Simulation summary

crystal; system; theory; remark; initial-state O 1s binding-energy shift (relative to its element's mean in the defect-free film) [eV]; initial-state O 1s binding-energy shift (relative to the same atom without the defect) [eV]
a-InGaZnO4 model prepared by cooling at 3 K/ps; "O atom (bonded to 2 In, 1 Ga and 1 Zn; 3.20 Å from the defect) at an O vacancy holding one H (charge +1; as H on metal; the missing O was bonded to 1 Ga and 2 Zn; nearest metals Ga at 1.5 Å, Zn at 2.0 Å, Zn at 2.6 Å, Ga at 2.9 Å and Ga at 2.9 Å)"; DFT (r2SCAN); "not checked against measurements; a learned potential made the glass; includes a lasting rearrangement of the glass; without the cell's charged background, about 0.2 eV higher per unit of positive charge; with the core hole its sign may differ"; 0.58; 0.10